DFT results

When Fe$_{80}$Si$_{5}$P$_{15}$ amorphous alloy (at.%) is calculated with r²SCAN (remark: a learned potential made the glass), the density ρ is 7.091 g/cc, the mean coordination number is 12.184, the average bond distance is 2.563 angstrom and the formation energy is -0.096 eV/atom.
When a-Sn$_{6}$Ge$_{28}$Se$_{66}$ (at.%) is calculated with r2SCAN+rVV10 (remark: a learned potential made the glass), the density ρ is 4.324 g/cc, the Young's modulus of elasticity is 16.084 GPa, the mean coordination number is 2.657, the average bond distance is 2.424 angstrom and the formation energy is -0.222 eV/atom.